DFT results

| crystal | space group | case | method | remark | ionisation energy [eV] | observed |
|---|---|---|---|---|---|---|
| S4SnZr | C2/m, No. 12 | two-dimensional crystal, 2 layers | LDA | - | 6.84 | - |
| Hg3Se4Zn | I-42m, No. 121 | (100) surface, 12.0 Å film | GAM | - | 5.80 | - |
| BCuO2 | I-42d, No. 122 | (110) surface, 9.1 Å film | r²SCAN | - | 5.00 | - |
| CuSnSbSe3 | P21/m | (010) surface, 10.0 Å film | r²SCAN | - | 4.92 | - |
| perovskite MnO3Ti | - | (100) surface, 10.6 Å film | SOGGA | not the ground state | 4.54 | - |
| CoO3Te | Pnma, No. 62 | (001) surface, 10.5 Å film | r2SCAN+rVV10 | not the ground state | 5.19 | - |
| PtSe6Sn2 | R-3, No. 148 | two-dimensional crystal, 2 layers | vdW-DF3-opt2 | - | 6.13 | - |
| Hg2Zn3Se5 | Imm2 | (100) surface, 8.2 Å film | HSE06 | - | 6.13 | - |
| GeSi | P4_122, No. 91 | (001) surface, 12.5 Å film, hydrogen-capped | optB86b-vdW | - | 4.89 | - |
| WZ AlAs | - | (11-20) surface, 6.0 Å film | r²SCAN | - | 5.74 | AlAs (F-43m): ionisation energy 6 eV |
| Ba2O8Si3 | P2_1/c, No. 14 | (100) surface, 12.4 Å film | HSE06 | - | 6.42 | - |
| Br2SeSr2 | R-3m, No. 166 | two-dimensional crystal, 2 layers | r²SCAN | - | 7.01 | - |